formula; symmetry; case; method; remark; result
Mo₅Al₂C₂N; R3̄m, no. 166; at p = 15 GPa; r2SCAN; -; electronic density of states near the Fermi level (within about 0.2 eV) 0.832 states/eV per atom
YO₂; I4₁/amd, no. 141; -; TPSS; -; electronic density of states near the Fermi level (within about 0.2 eV) 2.147 states/eV per atom
Zr₃PtNiMnAl₃; P6̄, no. 174; -; mBEEF; doubtful; electronic density of states near the Fermi level (within about 0.2 eV) 0.604 states/eV per atom
Sc₅Ag₄Cd; P4/mmm, no. 123; -; LDA; -; electronic density of states near the Fermi level (within about 0.2 eV) 0.940 states/eV per atom
CeBiTe; P4/nmm, no. 129; -; r2SCAN; -; "electronic density of states near the Fermi level (within about 0.2 eV) 1.741 states/eV per atom; spin polarisation of the electronic states near the Fermi level 95.94 %; largest local magnetic moment (spin contribution) 0.945 μB"
Ti4AlGeC2; P-6m2; -; SCAN; -; electronic density of states near the Fermi level (within about 0.2 eV) 0.371 states/eV per atom
HfTe₂; P6₃/mmc, no. 194; -; r2SCAN-L; -; electronic density of states near the Fermi level (within about 0.2 eV) 0.184 states/eV per atom
L21 MnCo₂Al; -; (001) biaxial strain, ε = +1.5%; r2SCAN; -; "electronic density of states near the Fermi level (within about 0.2 eV) 0.732 states/eV per atom; average vF 2.491 10⁵ m/s; spin polarisation of the electronic states near the Fermi level -17.42 %; largest local magnetic moment (spin contribution) 3.152 μB"
SrPtCuGa2; P4/nmm; -; AM05; doubtful; electronic density of states near the Fermi level (within about 0.2 eV) 0.501 states/eV per atom
ordered TaSi₀.₅Ge₀.₅; Pmc2₁, no. 26; -; r2SCAN; -; electronic density of states near the Fermi level (within about 0.2 eV) 0.594 states/eV per atom
CdSnBi2; Fm-3m; -; N12-SX; -; "electronic density of states near the Fermi level (within about 0.2 eV) 0.504 states/eV per atom; average vF 9.742 10⁵ m/s"
Mg₃Pd₄Al; I4/mmm, no. 139; -; HSE06; -; electronic density of states near the Fermi level (within about 0.2 eV) 0.328 states/eV per atom